We ran rev-vdW-DF2 on Ru(chd)(CO)3 adsorbed on Al-terminated RuAl(100) (chd: 1,3-cyclohexadiene) (remark: this method missed its lab check; an adsorbed state has a lower form, perhaps behind a barrier) and found that its adsorption energy (negative if bound) is -1.24 eV and its formation energy (against Ru(s), CH4(g), H2O(g) and H2(g)) is 10.77 eV.
When the gas-phase reaction Ni(CO)3(PMe3) → Ni(CO)2(PMe3) + CO is calculated with a collision-limit estimate on CCSD(T)//PBE0-D3(BJ) (remark: not checked against measurements; the program warned about an electronic state), the log10 of an upper bound on the high-pressure rate constant in s⁻¹ (200 °C) is 3.8, the log10 of an upper bound on the high-pressure rate constant in s⁻¹ (300 °C) is 6.4 and the log10 of an upper bound on the high-pressure rate constant in s⁻¹ (400 °C) is 8.3.
When the (111) surface of cubic bixbyite Y2O3, initially clean, following adsorption of 0.5 HCl nm⁻² (surface unit cell of 1.94 nm²) is calculated with r²SCAN+rVV10, the mean Bader charge (added H bonded to 1 O) is 0.57 e and the mean H-O bond length (added H bonded to 1 O) is 0.962 Å.
When SiF-covered Ir(211) (1.09 nm² surface supercell) is calculated with rev-vdW-DF2, the mean formation energy per adsorbate (11.0 per nm², against HF(g), SiH4(g) and H2(g)) is -2.98 eV.